DFT results

AgCuZn₂Au₂Si₂Te₈ in P2 | AMSET without the carriers' screening of phonons (r2SCAN's bands fitted to HSE06's, with spin-orbit coupling) | μp at 600 K from AMSET 70 cm²/(V s) | peak thermoelectric power factor (PF) for holes calculated with AMSET at 600 K 17.2 μW/(cm K²) | AMSET-predicted Seebeck coefficient α at nh = 10¹⁹ cm⁻³ and T = 600 K 329 μV K⁻¹ | figure of merit zT at 600 K and optimal hole doping, using an assumed value of κl 0.70 | second-best-axis μp at 600 K computed with AMSET 69 cm²/(V s) | inverse hole lifetime due to polar phonons in the impurity-free crystal at 600 K 52.4 per ps
AgAlGeTe₄ in I-4, temperature: 600, bands: hse06, carriers: holes, doping: 19 | AMSET without the carriers' screening of phonons (r2SCAN's bands fitted to HSE06's, with spin-orbit coupling) | μp at 600 K from AMSET 89 cm²/(V s) | second-best-axis μp at 600 K computed with AMSET 99 cm²/(V s) | polar optical phonon (POP) fraction of intrinsic hole scattering at 600 K 90 % | inverse hole lifetime due to polar phonons in the impurity-free crystal at 600 K 43.2 per ps | μp from AMSET at 600 K and 10¹⁹ holes/cm³ 59 cm²/(V s) | σ (p = 10¹⁹ cm⁻³, 600 K, AMSET) 94 S/cm
CsCuO in Cmcm, temperature: 600, bands: hse06, carriers: holes, doping: 19 | AMSET without the carriers' screening of phonons (r2SCAN's bands fitted to HSE06's, with spin-orbit coupling) | μp at 600 K from AMSET 2 cm²/(V s) | second-best-axis μp at 600 K computed with AMSET 0.0 cm²/(V s) | polar optical phonon (POP) fraction of intrinsic hole scattering at 600 K 97 % | inverse hole lifetime due to polar phonons in the impurity-free crystal at 600 K 1026.2 per ps | μp from AMSET at 600 K and 10¹⁹ holes/cm³ 2 cm²/(V s) | σ (p = 10¹⁹ cm⁻³, 600 K, AMSET) 3 S/cm
BaSn₇S₈ in Cm, temperature: 600, bands: hse06, carriers: holes, doping: 19 | AMSET without the carriers' screening of phonons (r2SCAN's bands fitted to HSE06's, with spin-orbit coupling) | μp at 600 K from AMSET 12 cm²/(V s) | second-best-axis μp at 600 K computed with AMSET 14 cm²/(V s) | polar optical phonon (POP) fraction of intrinsic hole scattering at 600 K 93 % | inverse hole lifetime due to polar phonons in the impurity-free crystal at 600 K 196.5 per ps | μp from AMSET at 600 K and 10¹⁹ holes/cm³ 11 cm²/(V s) | σ (p = 10¹⁹ cm⁻³, 600 K, AMSET) 18 S/cm
ZrSn₂Se₄ in Pbam | AMSET without the carriers' screening of phonons (r2SCAN's bands fitted to HSE06's, with spin-orbit coupling) | μp at 600 K from AMSET 10 cm²/(V s) | peak thermoelectric power factor (PF) for holes calculated with AMSET at 600 K 6.5 μW/(cm K²) | AMSET-predicted Seebeck coefficient α at nh = 10¹⁹ cm⁻³ and T = 600 K 371 μV K⁻¹ | figure of merit zT at 600 K and optimal hole doping, using an assumed value of κl 0.26 | second-best-axis μp at 600 K computed with AMSET 10 cm²/(V s) | inverse hole lifetime due to polar phonons in the impurity-free crystal at 600 K 247.4 per ps
Ca₆PbN₂Se in Fm-3m, temperature: 600, bands: hse06, carriers: holes, doping: 19 | AMSET without the carriers' screening of phonons (r2SCAN's bands fitted to HSE06's, with spin-orbit coupling) | μp at 600 K from AMSET 46 cm²/(V s) | second-best-axis μp at 600 K computed with AMSET 46 cm²/(V s) | polar optical phonon (POP) fraction of intrinsic hole scattering at 600 K 99 % | inverse hole lifetime due to polar phonons in the impurity-free crystal at 600 K 147.9 per ps | μp from AMSET at 600 K and 10¹⁹ holes/cm³ 42 cm²/(V s) | σ (p = 10¹⁹ cm⁻³, 600 K, AMSET) 67 S/cm
Li₂Cu₇NbV₂Te₁₂ in Cmm2, temperature: 600, bands: hse06, carriers: holes, doping: 19 | AMSET without the carriers' screening of phonons (r2SCAN's bands fitted to HSE06's, with spin-orbit coupling) | μp at 600 K from AMSET 41 cm²/(V s) | second-best-axis μp at 600 K computed with AMSET 59 cm²/(V s) | polar optical phonon (POP) fraction of intrinsic hole scattering at 600 K 92 % | inverse hole lifetime due to polar phonons in the impurity-free crystal at 600 K 83.7 per ps | μp from AMSET at 600 K and 10¹⁹ holes/cm³ 34 cm²/(V s) | σ (p = 10¹⁹ cm⁻³, 600 K, AMSET) 55 S/cm
Fe₂ZnGa₄Ge in Pnnm, temperature: 600, bands: hse06, carriers: holes, doping: 19 | AMSET without the carriers' screening of phonons (r2SCAN's bands fitted to HSE06's, with spin-orbit coupling) | μp at 600 K from AMSET 44 cm²/(V s) | second-best-axis μp at 600 K computed with AMSET 49 cm²/(V s) | polar optical phonon (POP) fraction of intrinsic hole scattering at 600 K 99 % | inverse hole lifetime due to polar phonons in the impurity-free crystal at 600 K 59.6 per ps | μp from AMSET at 600 K and 10¹⁹ holes/cm³ 41 cm²/(V s) | σ (p = 10¹⁹ cm⁻³, 600 K, AMSET) 65 S/cm